Compound & Space group & Theory & net spin moment [Bohr magnetons per atom] \\
\hline
LiMg2Sb & #225 & r²SCAN & 0.00 \\